Calculated properties

compound & space group & method & aggregate shear-wave velocity V_S [km s⁻¹] & Θ_D (elastic) [K] \\
\hline
Cd2 Hf1 O6 Sn1 & R3 & DFT (PBEsol) & 3.040 & 436.1 \\
Be2HgZnTe4 & Pmm2 & DFT (PBEsol) & 2.049 & 228.8 \\